Calculated properties

DFT (r2SCAN) gives Ti4In3Al (P4/mmm) an electron occupation of the 3d subshell per titanium atom of 2.9, a centroid of the occupied Ti 3d PDOS (EF = 0) of -1.34 eV, an electron occupation of the 5s subshell per indium atom of 1.1, a centroid of the occupied In 5s PDOS (EF = 0) of -6.37 eV, an electron occupation of the 5p subshell per indium atom of 2.5 and a centroid of the occupied In 5p PDOS (EF = 0) of -3.23 eV.
r2SCAN+rVV10 gives InY6Ge2Se3 (C2/m) a real dielectric function ε1(633 nm) of 3.5 and an ε″(633 nm) of 10.
DFT (r2SCAN) predicts that LaPd2In3 intermetallic (P6/mmm) has a calculated energy band gap of 0.00 eV.
DFT (r2SCAN) predicts that TiPtAuZn intermetallic (F-43m) has a real dielectric function ε1(633 nm) of 0.19 and an ε″(633 nm) of 14.
r2SCAN+rVV10 predicts that La6Si2Te3S (C2/m) has a mean atomic volume of 31.3 A^3/atom.
r2SCAN+U predicts that Li4V2H3P4O16 (P1) has a Js of 0.20 T and a spin polarization at the Fermi level of 100 %.
r2SCAN+rVV10 shifted to the HSE06 gap predicts that RbNCl (P21/c) has an optical absorption edge at 1 μm⁻¹ (direct transitions only) of 5.71 eV, a calculated onset energy in excess of the band gap Eg of 0.11 eV, an optical absorption edge at 10 μm⁻¹ (direct transitions only) of 5.95 eV, a direct optical absorption coefficient α at λ = 589 nm of 0.00 per μm and a theoretical maximum power conversion efficiency of a 0.5 μm thick solar cell from direct absorption of 0.0 %.
r2SCAN+rVV10 predicts that LiKSbCl6 (P-31c) has a Sb–Cl nearest-neighbor distance of 2.52 Å, a Li–Cl nearest-neighbor distance of 2.55 Å and a K–Cl nearest-neighbor distance of 3.08 Å.
DFT (r2SCAN) predicts that Sc6ZrSn intermetallic (P4/mmm) has an interband contribution to ε2 at 3 eV of 11 and an interband contribution to ε2 at 5 eV of 6.2.
DFT (r2SCAN) gives the lanthanum ruthenium palladium germanide La3Ru2Pd2Ge4 (Immm) a PDOS(EF) of lanthanum 5d orbitals per eV per atom of La of 0.69, a PDOS(EF) of lanthanum 4f orbitals per eV per atom of La of 0.084, a PDOS(EF) of ruthenium 4d orbitals per eV per atom of Ru of 0.51, a PDOS(EF) of palladium 4d orbitals per eV per atom of Pd of 0.17, a PDOS(EF) of germanium 4s orbitals per eV per atom of Ge of 0.025 and a PDOS(EF) of germanium 4p orbitals per eV per atom of Ge of 0.43.
r2SCAN+rVV10 predicts that SnTe2 (P21/m) has a worst-axis ρ0λ of 326 ×10⁻¹⁶ Ω m².
DFT (r2SCAN) gives the lithium beryllium hydride Li4BeH6 (Cc) an electron DOS mass mde of 2.5 mₑ, a CB effective density of states at room temperature of 1e+20 cm⁻³, an E_CB2 − E_CB1 of 0.00 eV, an effective mass of holes of 2.1 mₑ, a mh* (DOS) of 4.1 mₑ and a Nv at room temperature of 2.1e+20 cm⁻³.